Task: estimate the r2SCAN result for Cl<sub>2</sub>Cu<sub>3</sub>O<sub>4</sub>Sr<sub>2</sub> in I4/mmm, tetragonal.
Answer: mean phonon frequency (Sr) 124 cm-1, mean phonon frequency (Cu) 219 cm-1, mean phonon frequency (O) 391 cm-1 and mean phonon frequency (Cl) 135 cm-1

Task: estimate the r2SCAN+U result for CaMn<sub>2</sub>O<sub>6</sub>Sn in R3, rhombohedral.
Answer: formation energy -2.26 eV/atom